{"compound": "bixbyite In2O3", "space_group": "Ia-3, no. 206", "system": "hydrogen in an interstitial position paired with a substitutional carbon impurity at the oxygen site, charge 0, spin 1/2, about C1 symmetry, nucleus: In with 5 O at 2.12 to 2.22 Å, 1 H at 2.21 Å and 1 C at 2.48 Å, 2.48 Å from the atom with the most spin", "method": "r2SCAN on HSE06 geometries", "remark": "this charge is never the stable one", "quadrupole coupling eQVzz/h of ¹¹⁵In [MHz]": 190, "net spin on the atom (in its Voronoi cell) [electrons]": 0.026}